Calculated properties

| Crystal | Case | Theory | Remark | Result |
|---|---|---|---|---|
| amorphous Ga-Zn oxide (Ga:Zn = 5:1) | O atom (neighbours Ga at 1.84 Å (which has 3 O), Ga at 1.85 Å (4 O), Zn at 2.05 Å (5 O); 3.24 Å from the defect) at an O vacancy (charge +1; the missing O was bonded to 2 Ga and 1 Zn; nearest metals Ga at 1.8 Å, Zn at 2.0 Å, Ga at 2.7 Å, Ga at 3.2 Å and Ga at 3.7 Å) | LAK on r2SCAN geometries | a learned potential made the glass; this form is never the stable one in HSE06 | net s spin on the atom (in its PAW sphere) 0.004 electrons; net p spin on the atom (in its PAW sphere) 0.045 electrons |
| *SiH2N(C(CH3)(NCH3))(CH3) → *SiHN(C(CH3)(NCH3))(CH3) + *H on NiSi(111) (Ni/Si-term.) | - | rev-vdW-DF2 | not checked against measurements; the surface itself rearranges | reaction energy (each species adsorbed separately) -0.27 eV |
| methylated amorphous SiO2 with 2.8 Si-CH3/nm² and 1.4 OH/nm² (model of SiOCH) | reaction O-H* + Ru(EtCp)(dmpd) → O-Ru(EtCp)* + Hdmpd (Ru(EtCp)(dmpd) = (2,4-dimethylpentadienyl)(ethylcyclopentadienyl)ruthenium) at a full inhibitor layer of bis(dimethylamino)dimethylsilane (bound by SiMe2(NMe2)2 + H* → SiC4H12N* + C2H7N; 0.7 per nm²), A = 1.45 nm² per cell | ωB97M-V//r2SCAN+rVV10 | not checked against measurements; one patch of a glass that a learned potential made; the slab may have a lower form | reaction energy (from the separated reactants to the adsorbed products) 0.23 eV; reaction energy (from the separated reactants to the separated products) 1.67 eV |
| 52.2°-misoriented bicrystal of CsCl-type NiAl with Al replaced by Ni at the asymmetric Σ75 (3 -4 0)/(2 -11 10) interface | most favorable arrangement found at an antisite density of 6.5 nm⁻² | DFT-PBEsol | not checked against measurements; a lower structure may exist; may depend on the cell's size | segregation energy from a substitutional site in bulk NiAl (negative if bound) (mean per antisite atom) -0.47 eV |